Calculated properties

Task: estimate the PBEsol ΔSCF on r²SCAN+rVV10 geometries result for a Cl atom (in Cl3Si; bonded to Si, and to Hf of the surface; Cl-Si 2.22 Å, Cl-surface Hf 2.67 Å) of the adsorbed product of the step SiCl3* → SiCl2* + Cl* (earlier: Si2Cl6 dissociates at its bond to SiCl3; SiCl3 = trichlorosilyl) on clean monoclinic HfO2(-111) slab (coverage 0.76 per nm²) (remark: its lab check passed, but had no case like this; the product may have lower forms).
Answer: binding energy E_b of the chlorine 2p3/2 level with respect to the vacuum level of the surface without adsorbates (calibrated to one measured line) 204.66 eV